First-principles data

[r2SCAN with HSE06 band edges] B4O7Pb in Pmn2_1, Be atom occupying a B lattice site, Wyckoff site 4b, x = 0.25, y = 0.82, z = 0.97 (remark: further charges may be stable): ZPL energy for electron capture by the 0 charge state = 4.78 eV, lattice relaxation energy for electron capture by the 0 charge state = 1.20 eV, avg. phonon energy (e⁻ capture at q = 0) = 94 meV, classical nonradiative multiphonon (NMP) barrier for electron capture in charge state 0 = 2.67 eV, emission peak energy for radiative electron capture in charge state 0 = 3.58 eV, PL FWHM (300 K, electron capture, initial charge 0) = 0.81 eV
[DFT (r2SCAN)] ecandrewsite (O3TiZn), (10-14) slab, O-terminated, with 2 O beneath: surface energy = 0.93 J m⁻²
[DFT (r2SCAN)] brannerite-type MgV2O6 in C2/m, self-trapped hole: E_trap = 0.46 eV, level position above the VBM = 1.82 eV, lattice deformation energy = 1.36 eV, activation energy for hopping = 0.22 eV
[DFT (r2SCAN)] monoclinic HfO2 in P2_1/c, defect pair of a S atom occupying an O lattice site and a vacant Hf site (remark: S_O–v_Hf can rearrange into a lower defect): metastable (+1/+2) CTL above the VBM = 3.49 eV, metastable (-2/-1) CTL above the VBM = 2.19 eV, metastable (-3/-2) CTL above the VBM = 2.92 eV, metastable (-4/-3) CTL above the VBM = 2.28 eV
[r2SCAN+U] (130)-oriented CaFe3O5 surface in Cmcm, CaO-terminated, with 2 O beneath, from the bulk band edges: E_vac − E_CBM = 2.48 eV
[DFT (r2SCAN)] SnO2 in P42/mnm, Co migration by the interstitial mechanism, rutile, charge +2, unpaired electrons: 3: migration energy (E_m) parallel to [0 0 1] = 0.22 eV, upper-bound estimate of the three-dimensional migration energy barrier = 1.68 eV
[DFT (r2SCAN)] Sr2B5O9(OH)·H2O in P1, small electron polaron: E_trap = 1.10 eV, energy level below the conduction band minimum = 4.00 eV, lattice deformation energy = 2.90 eV
[r2SCAN with HSE06 band edges] CrK3MnO8 in R3m, Pr atom occupying a K lattice site, Wyckoff site 3a, x = 0, y = 0, z = 0 (remark: further charges may be stable): unpaired electron count excluding 4f shells at charge +2 = 0.00, unpaired electron count excluding 4f shells at charge +1 = 1
[DFT (r2SCAN)] (101)-oriented double perovskite MoO6Sr2Zn surface in I4/m, terminated by a half layer of Zn, with O beneath: outward relaxation of surface Zn atoms relative to the slab center = -0.59 angstrom
[hybrid DFT (HSE06)] (110)-oriented GeO5Sc2 surface in C2/c, O-terminated, with 2 O beneath, from the bulk band edges: E_vac − E_CBM = 1.87 eV
[DFT (r2SCAN)] WP2 in Cmc21, (100) surface, ending in WP2 over WP2: electron work function = 4.78 eV
[r2SCAN+rVV10] (110)-oriented C8H8BF2LiN2O4 surface in P2_1/m, F-terminated, with H (out of CH2), BO (out of BOF), F (out of NF), C, H, COH (out of COH3), CO (out of COH) and C2H beneath, from the bulk band edges: ionization potential = 7.98 eV
[r2SCAN with HSE06 band edges] alpha-CN2Sr, Na atom occupying a Sr lattice site (remark: further charges may be stable): ZPL energy for electron capture by the 0 charge state = 3.57 eV, lattice relaxation energy for electron capture by the 0 charge state = 0.89 eV, avg. phonon energy (e⁻ capture at q = 0) = 49 meV, Huang–Rhys factor S (lower bound, electron capture, q = 0) = 18.1, classical nonradiative multiphonon (NMP) barrier for electron capture in charge state 0 = 2.03 eV, emission peak energy for radiative electron capture in charge state 0 = 2.68 eV
[DFT (r2SCAN)] (211)-oriented β-W-type InNb3 surface, Nb-terminated, with NbIn beneath: outward relaxation of surface Nb atoms relative to the slab center = -0.33 angstrom
[hybrid DFT (HSE06)] (10-10)-oriented KNbS2 surface in P6_3/mmc, S-terminated, with KNb beneath, from the bulk band edges: E_vac − E_CBM = 2.06 eV
[r2SCAN+U+rVV10] (110)-oriented Br6Rb2W surface in C2/m, RbBr3-terminated, with W beneath: sphere-integrated magnetic moment of the topmost tungsten atoms = 1.39 μB